First-principles data

| compound | space group | system | method | remark | result |
|---|---|---|---|---|---|
| bare a-InGaZnO$_{4}$ | - | O atom (in C2H5O; bonded to C, and to 2 Zn of the surface) of reacted Si(OEt)4 (split into C6H15O3Si (on O and Zn) and C2H5O (on Zn)), coverage 0.86 per nm² | r²SCAN+rVV10 | one small patch, and a learned potential made the glass; other products may be lower | O–C bond length 1.43 Å; min. O-Zn bond length (to surface) 1.92 Å; longest O–Zn bond length to the surface 1.93 Å; vertical offset Δz from the highest non-H atom of the pre-adsorption surface 0.1 Å |
| monoclinic HfO$_{2}$, space group P21/c, doped with yttrium (6.25% of cation sites) and containing 1.56% compensating oxygen vacancies | - | clamped to the polar phase's (001) plane at +1% biaxial strain, in its own lowest orientation, one quasi-random Hf30Y2O63 cell | r²SCAN+rVV10 | - | average Z*$_{Born}$(Y) 3.91 e; average Z*$_{Born}$(Hf) 5.10 e; average Z*$_{Born}$(O) -2.55 e |
| Al$_{3}$Nb | I4/mmm | V_Al-V_Nb divacancy, D022 structure | r2SCAN | not checked against measurements; a lower path may exist; uses lower magnetic states in which it wasn't relaxed | in-plane migration volume ΔV$_{m}$ (basal plane) 2.2 Å3; Vineyard prefactor of the jump rate, basal-plane hop 79 THz; absolute value of the imaginary vibrational frequency at the transition state for diffusion within the basal plane 2.9 THz |
| clean Mo(110) | - | reaction Hhfac → C5HF6O2* + H* (by C-H scission; Hhfac = hexafluoroacetylacetone (enol)), 1.12 nm² cell | optB88-vdW//r²SCAN+rVV10 | r2SCAN+rVV10 missed its lab check on barriers | activation barrier from the adsorbed state 0.71 eV; saddle-point energy relative to the isolated reactants -2.49 eV |
| dissociative (e,2e) ionization of gas-phase Ir(C$_{2}$H$_{4}$)(CO) to C$_{2}$H$_{4}$⁺ and neutral Ir(CO) | - | - | PBE0-D3(BJ)//ωB97X-D3(BJ) | not checked against measurements | thermochemical onset at 0 K 11.97 eV |
| gaseous Zn(C2H5)F | - | 10 Pa in 100 Pa of N2 | unimolecular rate theory on r²SCAN-D4//PBE0-D3(BJ) | the same calculation in ωB97M-V missed its lab check on main-group rates | log10 k$_{uni}$ (k$_{uni}$ in s⁻¹, summed over all one-step decomposition channels) at 100 °C -17.8; log10 k$_{uni}$ (k$_{uni}$ in s⁻¹, summed over all one-step decomposition channels) at 200 °C -11.3; log10 k$_{uni}$ (k$_{uni}$ in s⁻¹, summed over all one-step decomposition channels) at 300 °C -6.8; log10 k$_{uni}$ (k$_{uni}$ in s⁻¹, summed over all one-step decomposition channels) at 400 °C -3.7; temperature for a total one-step unimolecular decomposition rate of 0.01 s⁻¹ 470 °C |
| surface reaction CNH* → CN* + H* on the Al-terminated γ-TiAl(110) surface | - | - | rev-vdW-DF2 | - | stretched N-H bond length in the TS geometry (bond breaking) 1.43 Å; absolute value of the transition-state imaginary frequency, frozen slab 1244 cm⁻¹; net QTAIM charge on the adsorbate in the transition state -2.33 e; ZPE difference between transition state and initial state -0.18 eV |
| bare Ru(0001) | - | bis(cyclopentadienyl)ruthenium adsorbed on a full inhibitor layer of butanethiol (bound by BuSH → C4H9S* + ½ H2; 5.7 per nm²), less one molecule per cell,, 1.57 nm² cell, gas at 10 Pa | transition-state theory on rev-vdW-DF2//r²SCAN+rVV10 | not checked against measurements; with estimated vibrations | base-10 logarithm of the equilibrium fractional coverage of the intact adsorbate at 250 °C, without reactions -9.0 |
| vacant S site in free-standing monolayer 1T-PtS$_{2}$ | - | - | r²SCAN+rVV10 | not checked against measurements | formation energy in the 0 charge state from α-S 2.02 eV; E^f(q = 0) at the Pt-rich limit 1.47 eV; E^f(q = 0) at the S-rich limit 2.02 eV |
| ferroelectric orthorhombic HfO$_{2}$ | - | Ti–vacancy defect pair (Ti$_\text{Hf}$–V$_\text{O}$), in its lowest form at each charge | HSE06 | not checked against measurements | relaxation volume for q = -1, E$_{F}$ at the VBM -2.4 Å3; defect relaxation volume in charge state -1 at E$_{F}$ = E$_{CBM}$ -3.8 Å3 |
| c-BAs | - | Zr substitutional on B (Zr$_\text{B}$) | HSE06 | a further charge may be stable; this method missed its lab check | most positive stable charge state 1 e; lowest stable net charge 0.00 e |
| one Ca atom on free-standing monolayer 1H-MoSe2 with one Se vacancy in the upper face | - | - | rev-vdW-DF2 on r²SCAN+rVV10 geometries | the same calculation in r2SCAN+rVV10 missed its lab check | adsorption energy at the most stable site, relative to the isolated atom (positive = bound) 3.36 eV; transition-state energy for penetration relative to the free atom 2.04 eV |
| oxygen vacancy (V_O) in amorphous indium zinc oxide with In:Zn = 1:2 | - | 156-atom sample no. 1 | DD-PBE0 | a learned potential made the glass; not checked against measurements | trap depth below E$_{C}$ of the (+2/0) level, with the energetically preferred site taken for each charge -0.19 eV |
| cubic In$_{2}$O$_{3}$ | - | native O interstitial (O$_\text{i}$), charge +1, spin 1/2, about C1 symmetry, nucleus: In with 6 O at 2.16 to 2.23 Å, 4.69 Å from the atom with the most spin | HSE06 | the isotropic part lacks core polarization | smallest-magnitude principal value of the ¹¹⁵In hyperfine tensor -4.14 MHz; intermediate-magnitude principal value of the ¹¹⁵In hyperfine tensor -5.17 MHz; largest-magnitude principal value of the ¹¹⁵In hyperfine tensor -5.34 MHz |
| breaking of the Si-O bond of Si(OCH$_{3}$)$_{2}$(CH$_{2}$CH$_{2}$CH$_{3}$)-OCH$_{3}$ by acid hydrolysis with H$_{3}$O⁺ as the aqueous etchant | - | 3 further explicit waters, etchant at 1 mol/L, associative path | ωB97M-V/C-PCM//B3LYP-D4 | this method missed its lab check; probably too high, as the hydronium must stay beside the bond | complexation free energy at 25 °C (reactant complex minus separated reactants) 23.0 kJ/mol; relative Gibbs energy of TS1 (Si-O formation, 25 °C, separated reactants taken as zero) 82.7 kJ/mol; ΔG(separated reactants → intermediate adduct) at 25 °C 68.9 kJ/mol; ΔG$_{TS2}$ (Si-O breaking + H transfer, T = 25 °C, relative to the free reactants) 72.2 kJ/mol; free energy of the product complex with respect to the isolated reactants at 25 °C 26.5 kJ/mol |
| TiSi2 | Fddd | C54 structure, axes b < a < c, in uniaxial strain normal to (100), lateral lattice held | r2SCAN | - | relative change in volume ΔV/V$_{0}$ under 1.2% tensile strain 1.2 %; relative change in volume ΔV/V$_{0}$ under 3% tensile strain 3.0 %; relative change in volume ΔV/V$_{0}$ under 6% tensile strain 6.0 %; relative change in volume ΔV/V$_{0}$ under 9% tensile strain 9.0 %; relative change in volume ΔV/V$_{0}$ under 10.5% tensile strain 10.5 %; relative change in volume ΔV/V$_{0}$ under 11.2% tensile strain 11.2 % |
| monoclinic (P21/c) ZrO2 with La on 12.5% of the cation sites and compensating vacancies on 3.12% of the O sites, with the dopants filling adjacent cation planes in turn, normal to the polar phase's a axis | - | stress-free, Zr28La4O62 cell | HSE06 on r²SCAN+rVV10 geometries | not checked against measurements; a more distorted form of the stress-free polar phase is lower | total energy relative to the ferroelectric orthorhombic phase (Pca21) -41.1 meV per formula unit |
| O at the Σ3 (112)[1-10] symmetric tilt grain boundary in fcc Rh | - | interstitial, 1.41 solute atoms per nm² | r²SCAN + Landauer transport | this method missed its lab check on pure metals' clean boundaries; the functionals differ widely on the added resistance; may not be converged | additional specific resistance due to the solute 0 fΩ m²; ASR (area-specific resistance) 0.367 fΩ m²; mean electron reflection probability 45.9 %; Landauer conductance per unit cross-sectional area 1.251 ×10¹⁵ S/m² |
| dried a-SiO$_{2}$ with strained, exposed Si atoms and 1.4 free OH groups per nm² | - | Cl atom (in Cl4MoO; bonded to Mo; accepting an H bond from O; one of 4 alike) of reacted MoOCl4 (inserted into a surface Si-O bond), coverage 0.69 per nm² | HSE06 ΔSCF on r²SCAN+rVV10 geometries | not checked against measurements; one small patch, and a learned potential made the glass; the surface is metastable, as it has a lower form; other products may be lower | Cl 2p3/2 core-level shift (CLS) from the line of Cl bound to Mo in gas-phase MoOCl$_{4}$ -1.16 eV |
| hydrogenated amorphous silicon carbide (SiC:H) with 42% H (modelled as Si40C44H60) | - | reaction Si-CH3 + H2O → Si-OH + CH4 of one molecule with one Si-CH3 bond, mean over 3 typical bonds | r²SCAN on r²SCAN+rVV10 geometries | barely checked against measurements; the glass is a bond-switching model; probably about 0.2 eV too low, to judge by coupled cluster on molecules | barrier height ΔE‡ relative to the infinitely separated molecule and glass 2.38 eV; E$_{a}$ (from the molecule's lowest state next to the bond) 2.41 eV |
| Ge(110) with H termination away from the reaction site | - | reaction NH3(g) → NH2* + H* (dissociative adsorption) at two bonded surface atoms (bare Ge and bare Ge), 1.36 nm² cell | HSE06-D3(BJ)//r²SCAN+rVV10 with a ωB97M-V cluster correction | not checked against measurements | energy of adsorption before reaction, with negative values for bound states -1.25 eV; reaction energy relative to the separated reactants -1.25 eV |
| clean TiN(100) surface | - | reaction Ru(tmm)(CO)3 → Ru(tmm)(CO)2* + CO* (Ru(tmm)(CO)3 = tricarbonyl(trimethylenemethane)ruthenium) at a full inhibitor layer of CF3COOH (bound by CF3COOH → C2O2F3* + ½ H2; 5.6 per nm²), 1.78 nm² cell, gas at 10 Pa | transition-state theory on rev-vdW-DF2//r²SCAN+rVV10 | not checked against measurements; from a constrained structure, not a true saddle; its electronic state is in doubt; with estimated vibrations | activation energy of the reaction from the adsorbed state, from the local Arrhenius slope at 250 °C 6.08 eV; lg(k/s⁻¹) for the reaction starting from the adsorbed state, 250 °C -47.3 |
| bare α-Al2O3(0001) | - | Cl atom (in Cl4Mo; bonded to Mo, and to Al of the surface; Cl-Mo 2.55 Å, Cl-surface Al 2.23 Å) of the adsorbed product of the step MoCl5 → MoCl4* + Cl*, coverage 0.73 per nm² | HSE06 ΔSCF on r²SCAN+rVV10 geometries | its lab check passed, but had no case like this; the product may have lower forms | Cl 2p3/2 core-level binding energy (CLBE, from the surface's pre-adsorption vacuum level, aligned to one measured peak) 204.75 eV |
| strontium-doped HfO$_{2}$ in the polar Pca2_1 phase, Sr on 6.25% of cation sites with compensating V_O on 3.12% of O sites | - | stress-free, one quasi-random Hf30Sr2O62 cell, lowest unconstrained path found for polarization reversal in 32 formula units | LDA | not checked against measurements | ΔE$_{sw}$ (switching barrier) 23.1 meV per formula unit |
| gas-phase reaction Ge(OEt)4 → Ge(OH)(OEt)3 + C2H4 | - | - | transition-state theory on r²SCAN-D4//PBE0-D3(BJ) | not checked against measurements | log10 of the first-order rate coefficient at the high-pressure limit, in s⁻¹, at 200 °C -12.4; log10 of the first-order rate coefficient at the high-pressure limit, in s⁻¹, at 300 °C -7.7; log10 of the first-order rate coefficient at the high-pressure limit, in s⁻¹, at 400 °C -4.5 |
| Rh adatom on a free-standing 1T-SnS$_{2}$ monolayer containing a single top-layer S vacancy | - | - | HSE06+rVV10 on r²SCAN+rVV10 geometries | not checked against measurements; a trap on the path costs more to leave; from below, a trap on the path costs more to leave | energy barrier for penetration through the sheet from above, measured from the landing site 1.00 eV; ΔE‡ for upward passage through the sheet, relative to the landing site on the lower face 0.90 eV |
| gas-phase fragmentation of precursor ion AlF$_{2}$(NH$_{2}$)⁺ to product ion AlF$_{2}$⁺ and neutral NH$_{2}$ | - | - | ωB97M-V//ωB97X-D3(BJ) | not checked against measurements | 0 K dissociation energy 3.04 eV |
| nitrogen substituting for oxygen in amorphous indium gallium zinc oxide (In:Ga:Zn = 4:1:1) | - | at an O site originally bonded to Ga at 2.07 Å, In at 2.18 Å, In at 2.19 Å, In at 2.20 Å | HSE06 (relaxed in HSE06) | a learned potential made the glass; not checked against measurements, and a related check on crystals missed; one site in one model | defect correlation energy U_eff 0.16 eV |
| unimolecular decomposition of PH$_{2}$F(g) to PH$_{2}$(g) and F(g) | - | - | B2GP-PLYP-D3(BJ)//ωB97X-D3(BJ) | not checked against measurements | bond dissociation energy at 0 K 4.66 eV |
| face-centred cubic Cu(111) / H / face-centred cubic Cu(111) stack with H at 12 × 10¹⁴ cm⁻² | - | listed from the bottom up, close-packed rows parallel, the two leads aligned | PBEsol + Landauer transport | the same calculation in r2SCAN missed its lab check on sharp joins of pure metals; an idealized interface | ASR (area-specific resistance) 0.244 fΩ m²; mean electron reflection probability 21.4 %; Landauer conductance per unit cross-sectional area 0.8763 ×10¹⁵ S/m² |
| MoCl$_{4}$(NH$_{2}$)⁻ formation by electron attachment to gas-phase MoCl$_{5}$(NH$_{2}$) with loss of a neutral chlorine atom | - | - | r²SCAN-D4//ωB97X-D3(BJ) | not checked against measurements | thermochemical onset at 0 K -2.00 eV |
| NiCl$_{2}$ adsorbed on NiSi(111) exposing both Ni and Si atoms | - | - | detailed balance with unit sticking on RPBE//rev-vdW-DF2 | the same calculation in rev-vdW-DF2 missed its lab check on binding energies | log10(k$_{des}$/s⁻¹) at 200 °C -13.6; log10(k$_{des}$/s⁻¹) at 300 °C -8.3; log10(k$_{des}$/s⁻¹) at 400 °C -4.6 |